Computed values

| Crystal | Case | Functional | Remark | ¹⁷O NMR quadrupolar coupling parameter C_Q [MHz] |
|---|---|---|---|---|
| a-InGaZnO4 (low density, 5.24 g/cc) | O atom (bonded to 1 In, 1 Ga and 1 Zn at 1.80 to 2.09 Å), defect-free, quenched sample 5 | r2SCAN with semicore states | such values missed their lab check; a learned potential made the glass | 5.74 |